Calculated properties

galena (lead sulfide) (space group #225)
functional: DFT (r2SCAN)
electron DOS mass: 0.47 m_0
electron effective mass in the lightest direction: 0.20 m_0
m*$_{e}$ along the heaviest axis: 0.20 m_0
interband spacing to the next-higher band at the electron band edge: 1.55 eV
hole DOS mass: 0.42 m_0
hole effective mass in the lightest direction: 0.17 m_0
lab value: electron mass = 0.1 m_e, hole mass = 0.1 m_e